Calculated properties

Task: estimate the r²SCAN+rVV10 result for rock-salt MgO with 1 Be for Mg in 16 formula units ((001) film clamped to the lattice of VN, space group Cm) (remark: not checked against measurements).
Answer: average bond length dav of Mg 2.067 angstrom, smallest nearest-neighbor distance around Mg 2.005 angstrom, Mg-site ECoN 5.9, maximum magnesium offset with respect to its site in the ideal structure 0.08 angstrom, average bond length dav of Be 1.694 angstrom and smallest nearest-neighbor distance around Be 1.690 angstrom